According to r2SCAN+rVV10, the reaction O-H* + O-Pd(acac)* → (O)2Pd* + Hacac (later ligand exchange; following O-H* + Pd(acac)2 → O-Pd(acac)* + Hacac; the grafted Pd is bonded to one O and one OH of the surface) on amorphous SiO2 surface with 4.1 OH groups per square nanometer (lateral cell size 1.45 nm²) (remark: this method missed its lab check on barriers; may be largely strain; one patch of a glass that a learned potential made) has an E_a from the initial state of the path of 1.04 eV and a reverse barrier from the adsorbed products of 0.13 eV. According to HSE06-D3(BJ)//r2SCAN+rVV10 with a CCSD(T) cluster correction, the etch step (*Ge)2(*GeBr)GeBr + H2O(g) → (*Ge)2(*GeBr)Ge(OH) + HBr(g) (H2O replacing Br) on Ge(100)-(2×1), with one Br on each dimer atom (1.28 nm² cell) (remark: r2SCAN+rVV10 missed its lab check on barriers) has an E_act (adsorbed reactants → TS) of 1.31 eV, an E(TS) − E(separated reactants) of 0.89 eV, a reverse barrier from the adsorbed products of 0.39 eV and a ΔE_overall (maximum of later-state minus earlier-state energy, incl. desorption) of 1.31 eV. At the r2SCAN+rVV10 level, the ligand transfer O* + TiF4 → O-TiF3* + F*, which hands F to a top Al atom (originally bonded to 3 O) on pristine amorphous Al2O3 surface (A = 1.11 nm² per surface cell) (remark: not checked against measurements; a higher saddle may lie on the way; one patch of a glass that a learned potential made) shows an E(TS) − E(adsorbed state) of 0.54 eV and an energy of the transition state relative to the isolated reactants of -2.24 eV. At the HSE06-D3(BJ)//r2SCAN+rVV10 level, the etch step (*Si)2CF2 → the surface without it + CF2(g) (CF2 leaving; once the site has reacted with 1 F2; C in place of the reacting Si atom) on F/Si(100)-(2×1) with F-Si-Si-F dimers (1.18 nm² slab model) (remark: r2SCAN+rVV10 missed its lab check on barriers; no saddle was found) shows an activation barrier of 3.37 eV. At the HSE06-D3(BJ)//r2SCAN+rVV10 level, the reaction Ta-N-H* + TiCl4 → Ta-N-TiCl3* + HCl (next cycle's ligand exchange; following N-H* + TaCl5 → N-TaCl4* + HCl and then N-TaCl4* + NH3 → N-TaCl3(NH2)* + HCl and then N-TaCl3(NH2)* + NH3 → N-TaCl2(NH2)2* + HCl and then N-TaCl2(NH2)2* + NH3 → N-TaCl(NH2)3* + HCl and then N-TaCl(NH2)3* + NH3 → N-Ta(NH2)4* + HCl; the grafted Ta is bonded to one NH of the surface) on β-Si3N4(0001) (NH2: 6.0/nm², NH: 6.0/nm²) (lateral cell size 1.50 nm²) (remark: r2SCAN+rVV10 missed its lab check on barriers; a higher saddle may lie on the way; the saddle covers only a later part of the step) shows an E_a from the initial state of the path of 1.29 eV, a ΔE‡ relative to separated reactants of -1.01 eV and an effective activation barrier E_eff (maximum height of any state above any preceding state, desorption included) of 1.61 eV. According to r2SCAN+rVV10, the etch step F(g) → F (on its neighbour Si), with none of the surface's bonds parted, though Ge-Si is stretched to 3.0 Å (the first reaction of F• near the Si-Si back bond of (*GeF)(*Si)2SiF) on Si0.5Ge0.5(100) (2×1) reconstruction with one F on each atom of the dimers (near the site: one Si atom starts bonded to Si at 2.35, Ge at 2.39, Ge at 2.40, Ge at 2.40 Å, 1.22 nm² cell) (remark: this method missed its lab check on barriers; another bond may react more easily; no saddle was found; one random arrangement of the alloy; semilocal DFT tends to lower or remove radicals' barriers) has an activation barrier relative to the initial state of 0.00 eV.